crystal	space group	functional	result
ScHf5Co6	Cmmm	DFT (r2SCAN)	⟨V_Bader⟩(Sc) 10.5 Å^3; ⟨V_Bader⟩(Hf) 14.2 Å^3; ⟨V_Bader⟩(Co) 18.1 Å^3
BaSeO4	I41/a	DFT (r2SCAN)	slope of Eg versus pressure 53.9 meV/GPa; calculated band-gap deformation potential dE_g/d ln V -3.58 eV; calculated change in the smallest direct energy gap per unit volumetric strain -3.56 eV; inverse volume compressibility 66.4 GPa